{"formula": "La2BI2", "sg": "P-3m1", "xc": "PBE", "mass per unit volume [g/cm³]": 4.87, "energy relative to the most stable decomposition products [meV/atom]": 312, "cohesive energy [eV/atom]": 4.23, "total DOS at the Fermi energy [per eV per atom]": 0.80}
{"formula": "PbI2", "sg": "Pmma", "xc": "r2SCAN, of the electrons alone", "double refraction": 0.266, "RI": 2.391, "measured": "PbI2 (P-3m1): refractive index = 2.7"}
{"formula": "Ba2GeS", "sg": "Pnma", "xc": "r2SCAN+rVV10, from the Fermi surface", "average plasma frequency ωp [eV]": 0.77}
{"formula": "dipotassium magnesium dicarbonate", "sg": "R-3m", "xc": "r2SCAN", "mass per unit volume [g/cm³]": 2.80, "energy relative to the most stable decomposition products [meV/atom]": -12, "cohesive energy [eV/atom]": 5.30, "measured": "density = 2.671 g/cm³ (single crystal)"}
{"formula": "ordered KScSe1.5S0.5", "sg": "P21/m", "xc": "HSE06", "computed VBM–CBM gap [eV]": 2.32}
{"formula": "potassium hexachlorotantalate(V)", "sg": "R-3", "xc": "r2SCAN+rVV10", "K0 [GPa]": 14}
{"formula": "NaTe", "sg": "Cmcm", "xc": "r2SCAN+rVV10", "mass per unit volume [g/cm³]": 3.93, "cohesive energy [eV/atom]": 2.60}
{"formula": "KNO3", "sg": "P63/mmc", "xc": "r2SCAN", "remark": "without LO-TO splitting", "highest-frequency Γ mode without LO–TO splitting [cm^-1]": 1411}
{"formula": "Cd3In", "sg": "Pm-3m", "xc": "linear response in PBEsol", "electron-phonon coupling constant": 0.65}
{"formula": "Li5TaO5", "sg": "C2/m", "xc": "DD-r2SCANH with spin-orbit coupling", "DD-r2SCANH minimum direct gap minus fundamental gap [eV]": 0.07}
{"formula": "CrGe2", "sg": "I4/mmm", "xc": "r2SCAN", "volume [Å³/atom]": 13.6}
{"formula": "KAs4O6(N3)", "sg": "P6/mmm", "xc": "r2SCAN, of the electrons alone, at long wavelengths", "double refraction": 0.142, "RI": 1.841}
{"formula": "NbSiTe", "sg": "P4/nmm", "xc": "vdW-DF3-opt2", "computed VBM–CBM gap [eV]": 0.00}
{"formula": "LuYBi2O6", "sg": "R3", "xc": "r2SCAN+D4", "mass per unit volume [g/cm³]": 8.42}
{"formula": "BaPtH6", "sg": "R-3m", "xc": "r2SCAN+rVV10", "formation energy from the elements [eV/atom]": -0.47}
{"formula": "LaLuHg2", "sg": "P4/mmm", "xc": "PBE", "volume [Å³/atom]": 27.0}